r²SCAN predicts that CaTe (space group P63/mmc) has a theoretical density of 4.24 g/cm³, an energy above the convex hull of competing phases of 40 meV/atom and an E_coh of 4.06 eV/atom. In the lab, CaTe (B1, Fm-3m) shows a density of 4.33 g/cm³. In the lab, CaTe (Fm-3m) shows a cohesive energy of 662 kJ/mol (heats of formation).
r²SCAN gives Zn(NH2)2 (space group I-42d) a theoretical density of 2.42 g/cm³ and an E_coh of 3.26 eV/atom. When Zn(NH2)2 (phase not stated) is measured, the density is 2.13 g/cm³ (298 K, amorphous powder).
r²SCAN predicts that monoclinic Ba2SrTeO6 (space group C2/m) has a theoretical density of 6.12 g/cm³, an energy above the convex hull of competing phases of -45 meV/atom and an E_coh of 5.08 eV/atom.
r²SCAN predicts that beta-Zn2P2O7 (space group C2/m) has a theoretical density of 4.28 g/cm³, an energy above the convex hull of competing phases of 7 meV/atom and an E_coh of 4.87 eV/atom. Measurements on Zn2P2O7 (α, C2/c) find a density of 4.1 g/cm³ (directly measured density).
r²SCAN predicts that rhombohedral Ba3(AsO4)2 (space group R-3m) has a theoretical density of 5.57 g/cm³, an energy above the convex hull of competing phases of -171 meV/atom and an E_coh of 5.18 eV/atom. In experiments on it, the density is 5.6 g/cm³ (trigonal).
r²SCAN predicts that hexagonal NiCuSi (space group P6_3/mmc) has a theoretical density of 7.44 g/cm³, an energy above the convex hull of competing phases of 51 meV/atom, an E_coh of 4.68 eV/atom and a Fermi-level density of states of 0.23 per eV per atom.
r²SCAN gives rhombohedral CaSb2O6 (space group R3) (without spin polarization) a theoretical density of 4.82 g/cm³ and an E_coh of 4.69 eV/atom.
r2SCAN+rVV10 predicts that cubic Li5Pd8Pb3 (space group Pm-3m) has a theoretical density of 10.12 g/cm³, an energy above the convex hull of competing phases of -7 meV/atom, an E_coh of 3.73 eV/atom and a Fermi-level density of states of 0.41 per eV per atom.
r²SCAN gives Ag2CdIn2S5 (space group P21) a theoretical density of 4.80 g/cm³, an energy above the convex hull of competing phases of 9 meV/atom and an E_coh of 3.25 eV/atom.
r²SCAN predicts that BiPO4 (space group I41/a) has a theoretical density of 7.16 g/cm³, an energy above the convex hull of competing phases of 47 meV/atom and an E_coh of 4.88 eV/atom. In experiments on BiPO4 (P21/m), the density is 6.323 g/cm³.
r²SCAN predicts that Hg2GeO4 (space group Fddd) has a theoretical density of 8.60 g/cm³, an energy above the convex hull of competing phases of 2 meV/atom and an E_coh of 3.32 eV/atom.
r²SCAN predicts that monoclinic Nb3NiSi3 (space group C2/m) has a theoretical density of 6.89 g/cm³, an energy above the convex hull of competing phases of 42 meV/atom, an E_coh of 6.11 eV/atom and a Fermi-level density of states of 0.49 per eV per atom.
GGA-PBE predicts that tetragonal BaScSi (space group P4/nmm) has a theoretical density of 3.99 g/cm³, an energy above the convex hull of competing phases of 73 meV/atom, an E_coh of 4.01 eV/atom and a Fermi-level density of states of 1.14 per eV per atom.
r2SCAN+rVV10 predicts that Pd6AuBi (space group P4/mmm) has a theoretical density of 13.47 g/cm³, an energy above the convex hull of competing phases of 26 meV/atom, an E_coh of 4.30 eV/atom and a Fermi-level density of states of 0.70 per eV per atom.
r2SCAN+rVV10 predicts that monoclinic TiTaSe4 (space group Cm) has a theoretical density of 6.72 g/cm³, an energy above the convex hull of competing phases of 76 meV/atom, an E_coh of 5.06 eV/atom and a Fermi-level density of states of 0.17 per eV per atom.
r2SCAN+rVV10 gives monoclinic NiPdO4 (space group P2_1/c) a theoretical density of 6.45 g/cm³ and an E_coh of 4.14 eV/atom.
r2SCAN+D4 predicts that monoclinic Ge2OS (space group P2_1) has a theoretical density of 4.08 g/cm³ and an energy above the convex hull of competing phases of 181 meV/atom.
r²SCAN predicts that orthorhombic Tl2UO4 (space group Cmce) has a theoretical density of 8.64 g/cm³, an energy above the convex hull of competing phases of -10 meV/atom and an E_coh of 5.27 eV/atom.
r2SCAN+rVV10 gives tetragonal BeSO4 (space group I-4) a theoretical density of 2.58 g/cm³, an energy above the convex hull of competing phases of -174 meV/atom and an E_coh of 5.08 eV/atom. As measured, it has a density of 2.443 g/cm³ (tetragonal).
r2SCAN+rVV10 predicts that trigonal KNa3Th2P4 (space group P-3m1) has a theoretical density of 4.52 g/cm³, an energy above the convex hull of competing phases of 19 meV/atom and an E_coh of 4.12 eV/atom.
r²SCAN gives Na3VO4 (space group P-421c) a theoretical density of 2.98 g/cm³, an energy above the convex hull of competing phases of 42 meV/atom and an E_coh of 4.71 eV/atom. In the lab, Na3VO4 (cubic) shows a density of 2.722 g/cm³.
r²SCAN predicts that hexagonal PrPt6B2 (space group P6/mmm) has a theoretical density of 14.85 g/cm³, an energy above the convex hull of competing phases of 57 meV/atom and a Fermi-level density of states of 0.37 per eV per atom.
r²SCAN predicts that TlPbLaF6 (space group P-6) has a theoretical density of 7.57 g/cm³, an energy above the convex hull of competing phases of 8 meV/atom and an E_coh of 4.83 eV/atom.
r²SCAN predicts that rhombohedral Tl2Mo9S11 (space group R-3c) has a theoretical density of 5.97 g/cm³, an energy above the convex hull of competing phases of 7 meV/atom, an E_coh of 4.73 eV/atom and a Fermi-level density of states of 0.30 per eV per atom.